Calculated properties

At the r2SCAN meta-GGA level, NdPt [Cmcm] shows a resistivity at 300 K (a) of 14 μΩ cm, a resistivity at 300 K (b) of 24 μΩ cm and a resistivity at 300 K (c) of 11 μΩ cm.
At the r2SCAN + spin-orbit coupling level, mobile holes (h⁺) in BeHg3Se4 [#121] (remark: The undoped crystal's own electrons and holes change the coefficient by 10 μV/K or more up to 10¹⁹ per cm³ at 600 K and up to 10¹⁹ at 900 K, and the second set's often at heavier doping and lower temperature too. Those values, of which some even have their sign reversed, hang on the gap, and on giving electrons and holes the same relaxation time. r2SCAN usually makes a gap too narrow. HSE06 gives these bands a gap of 0.71 eV) shows a Seebeck coefficient at 300 K (doping 1e+18 per cm³) of 446 μV/K, a Seebeck coefficient at 300 K (doping 1e+19 per cm³) of 272 μV/K, a Seebeck coefficient at 300 K (doping 1e+20 per cm³) of 134 μV/K and a Seebeck coefficient at 300 K (doping 1e+21 per cm³) of 54 μV/K.
At the r2SCAN + spin-orbit coupling level, mobile holes (h⁺) in Mg5S4Se [#139] shows a highest power factor over relaxation time (300 K) of 10 ×10¹⁰ W/(m K² s), a highest power factor over relaxation time (600 K) of 32 ×10¹⁰ W/(m K² s) and a highest power factor over relaxation time (900 K) of 55 ×10¹⁰ W/(m K² s).
At the r2SCAN+rVV10 level, RbNdTe4 [P4/nbm] shows a rms displacement at 298 K (Rb, c) of 0.135 Å, a rms displacement at 298 K (Rb, perpendicular to c) of 0.166 Å, a rms displacement at 298 K (Nd, c) of 0.131 Å, a rms displacement at 298 K (Nd, perpendicular to c) of 0.101 Å, a rms displacement at 298 K (Te, c) of 0.136 Å and a rms displacement at 298 K (Te, perpendicular to c) of 0.114 Å.
According to r2SCAN+rVV10, Ga2Mg2S3Te2 [#164] has a vibrational free energy (50 K) of 34 meV/atom, a vibrational free energy (100 K) of 30 meV/atom, a vibrational free energy (200 K) of 11 meV/atom, a vibrational free energy (298 K) of -18 meV/atom, a vibrational free energy (600 K) of -150 meV/atom and a vibrational free energy (1000 K) of -383 meV/atom.
At the r2SCAN meta-GGA level, La2O6SrZr [#146] shows a vibrational free energy (50 K) of 52 meV/atom, a vibrational free energy (100 K) of 50 meV/atom, a vibrational free energy (200 K) of 37 meV/atom, a vibrational free energy (298 K) of 17 meV/atom, a vibrational free energy (600 K) of -86 meV/atom and a vibrational free energy (1000 K) of -280 meV/atom.
At the HSE06 + spin-orbit coupling level, SSeW [#164] shows a undoped conductivity over relaxation time (a, 600 K) of 0.0012 ×10¹⁸ per Ω m s and a undoped conductivity over relaxation time (a, 900 K) of 0.039 ×10¹⁸ per Ω m s.
At the HSE06 + spin-orbit coupling level, CuInS4Y2 [#63] shows a undoped Seebeck coefficient (900 K) of -114 μV/K.
According to r2SCAN meta-GGA, O2Sr [#15] has a highest polar longitudinal frequency of 411 cm-1.
At the r2SCAN + spin-orbit coupling level, BeLiP [#129] shows a undoped Seebeck coefficient (a, 900 K) of -30 μV/K and a undoped Seebeck coefficient (c, 900 K) of 67 μV/K.
At the r2SCAN meta-GGA level, ScFe6Ge4 [R-3m] shows a mean phonon frequency (Sc) of 213 cm-1, a mean phonon frequency (Fe) of 198 cm-1 and a mean phonon frequency (Ge) of 175 cm-1.
According to r2SCAN+U and HSE06, Cr5MgS8 [#119] has a largest shear thickness coupling k2 of 1.7 %, a largest clamped film e31f of 0.26 C/m² and a largest harvesting figure of 0.7 GPa.
According to r2SCAN meta-GGA, Ag2LaSi2 [#139] has a rms displacement along one axis at 298 K (La) of 0.077 Å, a rms displacement along one axis at 298 K (Ag) of 0.093 Å and a rms displacement along one axis at 298 K (Si) of 0.082 Å.
At the HSE06 + spin-orbit coupling level, electrons in the conduction band of Bi4CaS7 [#8] shows a Seebeck coefficient at 600 K (doping 1e+18 per cm³) of -473 μV/K, a Seebeck coefficient at 600 K (doping 1e+19 per cm³) of -277 μV/K and a Seebeck coefficient at 600 K (doping 1e+20 per cm³) of -101 μV/K.
At the r2SCAN+U level, CuMnO6Te [#102] (at a temperature of 600 K) shows a lattice thermal conductivity within one 100 nm grain (a) of 3.8 W/(m K), a lattice thermal conductivity within one 100 nm grain (b) of 3.8 W/(m K) and a lattice thermal conductivity within one 100 nm grain (c) of 4.4 W/(m K).
According to r2SCAN meta-GGA, beta-Cu2O7V2 has a highest phonon frequency of 1006 cm-1, a highest longitudinal phonon frequency at gamma of 1006 cm-1, a mean phonon frequency of 386 cm-1, a Debye temperature of the mean phonon frequency of 740 K, a widest phonon gap of 82 cm-1 and a zero point energy of 71.7 meV/atom.